Calculated properties

r2SCAN+rVV10 gives Ba₂SiP₃ [Cmce, orthorhombic] a density of states at the Fermi energy of 0.38 per eV per atom.

r²SCAN predicts that barite (barium sulfate) has a band gap pressure coefficient of 103 meV/GPa, a calculated derivative of the band gap with respect to ln V of -6.01 eV, a calculated logarithmic volume derivative of the minimum direct bandgap of -5.71 eV and a bulk modulus under hydrostatic loading of 58.4 GPa. In the lab, BaSO4 (Pnma) shows a bulk modulus of 58.9 GPa (barite, isotropic polycrystal average).